Task: estimate the r²SCAN result for RbSbO2 (C2/c).
Answer: mean Rb Bader volume 26.5 Å^3, mean Sb Bader volume 24.5 Å^3 and mean O Bader volume 16.7 Å^3

Q: What does r²SCAN give for Ni₁₀GeB₃ (Fm3̄m)?
A: The absorptive part of the interband relative permittivity at 0.5 eV is 86, the absorptive part of the interband relative permittivity at 0.75 eV is 65, the absorptive part of the interband relative permittivity at 1 eV is 59, the absorptive part of the interband relative permittivity at 1.25 eV is 38, the absorptive part of the interband relative permittivity at 1.5 eV is 24 and the absorptive part of the interband relative permittivity at 2 eV is 22.